Compound	Space group	Case	Method	Remark	Result	experiment
Pd3Cu	P4/mmm	-	HSE06	-	volume 14.3 Å³/atom	-
CaAgBiO4	I-4, no. 82	-	PBEsol	-	mean electron mass 0.42 m_e	-
Ru3Rh	Pm-3m, no. 221	-	rSCAN	-	density of states within about 0.4 eV of the Fermi level 1.011 states/eV per atom	-
chalcopyrite ZnSiAs2	-	at 3 GPa	PET-MAD-S 1.6 (machine-learned potential)	-	volume 20.7 Å³/atom	-
Y2MoWO8	C2, no. 5	-	r2SCAN	-	volume 12.1 Å³/atom	-
Zr3Ir2CuAl3	P-62m, no. 189	-	PET-MAD-S 1.6 (machine-learned potential)	-	shear modulus (Hill average) 66.59 GPa; Young's modulus (Hill average) 172.8 GPa; elastic constant C11 240.1 GPa; elastic constant C12 77.58 GPa; elastic constant C13 125.4 GPa; elastic constant C33 153.4 GPa	-
MgNi	P4/mmm, no. 123	-	PBEsol+DMFT	-	largest lasting moment of a d shell in the paramagnet 0.062 μB; largest instantaneous moment of a d shell 0.858 μB; mass enhancement of the quasiparticles 1.254	-
Rh2CuSn	Fm-3m, no. 225	on the lattice of Rh2CuGe	PET-OMat-S (machine-learned potential)	-	lowest optical phonon at the zone centre (negative if imaginary) 208.2 cm⁻¹	-
B2PN	P-4m2, no. 115	-	r2SCAN	-	mean electron mass 0.31 m_e	-
Ba3SrO4	Pm-3m, no. 221	+3% shear strain between [110] and [001]	PBEsol	without LO-TO splitting	top optical phonon 221 cm-1	-
RbCdBiI6	P312, no. 149	at 6 GPa	PET-MAD-S 1.6 (machine-learned potential)	-	volume 36.7 Å³/atom	-
Cu4TiTe4	I-42m	+1.5% uniaxial strain along [110], other dimensions held	r2SCAN	without LO-TO splitting	top optical phonon 278 cm-1	-
Sc4InC2S	P-6m2, no. 187	-	r2SCAN	-	energy of formation -1.16 eV/atom	-
GaZn2SbSO5	P1, no. 1	-	r2SCAN	doubtful	mean electronic relative permittivity 5.184; long-wavelength refractive index (mean over directions) 2.277	-
AuInSb	P4/nmm, no. 129	-	r2SCAN	-	resistivity from phonons at 300 K (in the basal plane) 16.78 μΩ cm; resistivity from phonons at 300 K (along c) 20.40 μΩ cm; electron-phonon coupling constant λ 0.593; electrons' mean free path at 300 K 8.177 nm	-
Rb2YScS4	P2/m	-	HSE06	-	energy of formation -1.99 eV/atom	-
MnP-type NiSi	-	-	r2SCAN	-	phonon-limited resistivity at 300 K 9.3 μΩ cm	resistivity 10.5 μΩ cm (298 K)
Sc3Pd2Ni	P4/mmm, no. 123	-3% uniaxial strain along [110]	OFR2	doubtful	energy relative to the unstrained cell 5.495 meV/atom	-
Sr3Al2MoO9	P-3m1	-	r2SCAN	doubtful	mean electron mass 1.05 m_e	-
Sr5CdO6	C2/m	-	HSE06	-	calculated smallest direct gap 4.201 eV	-
HfTaIr2	Pm, no. 6	-	r2SCAN	-	energy of formation -0.82 eV/atom	-
Y2ZrP3	I4/mmm, no. 139	-	N12	-	energy of formation -1.50 eV/atom	-
MgCdHg2Se4	I-42m, no. 121	-	PBEsol	doubtful: two programs disagree under PBEsol	mean lattice thermal conductivity at 300 K 1.157 W/(m K); lattice thermal conductivity across the c axis at 300 K 1.283 W/(m K); lattice thermal conductivity along the c axis at 300 K 0.906 W/(m K); mean lattice thermal conductivity at 300 K with a single isotope of each element 1.164 W/(m K)	-
In2Al2P3As	P-4m2, no. 115	+3% uniaxial strain along [110], other dimensions held	PET-MAD-S 1.6 (machine-learned potential)	-	lowest optical phonon at the zone centre (negative if imaginary) 55.47 cm⁻¹	-
MgCdSe2	P4/mmm, no. 123	-	LDA (VWN)	-	density of states within about 0.2 eV of the Fermi level 0.183 states/eV per atom; mean Fermi velocity 3.466 10⁵ m/s	-
Mn2OSe	P3m1, no. 156	at 1 GPa	PBEsol	-	volume 13.0 Å³/atom	-
FeAg2Cu	P4/mmm	-	PET-OMat-S (machine-learned potential)	-	lowest optical phonon at the zone centre (negative if imaginary) 82.02 cm⁻¹	-
Na3LiCu4S4	C2/m, no. 12	-	HSE06	-	energy of formation -0.80 eV/atom	-
Ti2Ta2Mo	P-1, no. 2	-	HSE06	-	volume 17.1 Å³/atom	-
KNa2Au3P2	R-3m	+3% shear strain between [1-100] and [0001]	HSE06	-	calculated smallest direct gap 1.200 eV; energy relative to the unstrained cell 0.948 meV/atom; shear stress 0.427 GPa	-
RaMgPH	P3m1	+1% biaxial strain in the (0001) plane	HSE06	-	calculated band gap 2.64 eV	-
MgCd3STe3	Pm, no. 6	-	LDA	doubtful: it includes the strain energy of another functional's geometry	energy of formation -0.53 eV/atom	-